formula & symmetry & case & theory & remark & result & measured \\
\hline
Hg₈CrP₁₅ & P3m1 & - & r2SCAN meta-GGA & - & volume 23 Å³ per atom & - \\
La₂Pb₂O₇ & Fd-3m & (211) facet, against: TiO2 & r2SCAN+rVV10 & - & semilocal ionisation energy 5.58 eV; semilocal electron affinity 4.12 eV & - \\
CuGeB₆ & Cmce & - & DD-RSH-CAM with spin-orbit coupling & - & calculated band gap 1.8 eV & - \\
BeTiSi & P6₃/mmc & (10-12) facet & r2SCAN meta-GGA & - & work function 4.6 eV & - \\
YF₃ & P-3c1 & - & r2SCAN+rVV10 & - & shear modulus 61 GPa; Young's modulus 161 GPa & - \\
CaMgHf2O6 & R-3 & (0001) surface & the study of adsorption in HSE06+D4 (starting from r2SCAN's structures) & - & adsorption energy of F by HSE06+D4 2.06 eV & - \\
VCu₂AgTe₄ & P-42m & (112) facet & r2SCAN+rVV10 & may be polar & surface energy 0.6 J/m² & - \\
Sn₅In₆Ni₆Co₃Rb₂ & R-3m & - & r2SCAN+rVV10 & - & formation energy -0.2 eV per atom & - \\
Cr₂Rb₂O₇ & C2/c & - & DD-r2SCANH with spin-orbit coupling & - & excess of the least direct gap over the band gap by DD-r2SCANH 0.00 eV & - \\
Sr₄BaSi₂HI & I4/mcm & - & a learned potential, on a structure that the potential relaxed and DFT didn't & - & volume by a learned potential, on a structure that it relaxed and DFT didn't 32.70 Å³ per atom; formation energy by a learned potential, on a structure that it relaxed and DFT didn't -0.650 eV per atom; energy above rivals by a learned potential, on a structure that it relaxed and DFT didn't 119 meV per atom & - \\
CrZn₃N₄ & Pmn2₁ & - & r2SCAN meta-GGA & - & magnetic moment 0.0 μB per atom & - \\
RbY2Th6Al14Te2 & R-3m & - & r2SCAN meta-GGA & - & bulk modulus 69 GPa & - \\
Zn₃MgO₄ & Pmn2₁ & - & r2SCAN meta-GGA & - & magnetic moment 0.0 μB per atom & - \\
Ga₃IrNi & P3m1 & - & r2SCAN meta-GGA & - & volume 15 Å³ per atom & - \\
Al₂Ca₃As₄ & C2/c & - & HSE06 hybrid DFT & - & calculated least direct gap 1.69 eV; calculated band gap with spin-orbit coupling 1.67 eV & - \\
Ni11Ir24In & Pmmm & - & r2SCAN meta-GGA & - & bulk modulus 313 GPa & - \\
Mg3Pt3Au2Be & P-62m & - & r2SCAN meta-GGA & - & density 12.79 g/cm³; energy above competing phases 21 meV/atom; states at Fermi level 0.26 per eV per atom & - \\
2H-LiTaS2 & P63/mmc & interstitial H & r2SCAN+rVV10, against HSE06's band edges & - & defect's donor level, below the conduction-band bottom 0.18 eV; defect's deepest level, from the nearer band edge 0.18 eV & - \\
Sn₂TiO₆ & P4₂/mnm & - & r2SCAN meta-GGA & - & bulk modulus 217 GPa & - \\
SnAg₂Te₂S & Cmc2₁ & (100) facet & HSE06, as a correction to r2SCAN+rVV10 & - & ionisation energy by HSE06 5.32 eV; electron affinity by HSE06 4.74 eV & - \\
hcp Cu & P63/mmc & (10-11) surface & r2SCAN meta-GGA & - & work function 4.6 eV & Cu (phase not stated): work function 4.59 eV (one particular crystal face) \\
Hf₁₂CsSb₆P₆Te₃ & P31m & - & r2SCAN+rVV10, with faces that a learned potential relaxed and DFT didn't & - & formation energy of a 5 nm particle, from slabs that a learned potential relaxed and DFT didn't -0.898 eV per atom & - \\
Ga₂SbP & I-42d & - & DD-r2SCANH with spin-orbit coupling & - & excess of the least direct gap over the band gap by DD-r2SCANH 0.03 eV & - \\
InCu₂BS₄ & I-4 & - & r2SCAN+rVV10 & - & shear modulus 39 GPa; Young's modulus 103 GPa & - \\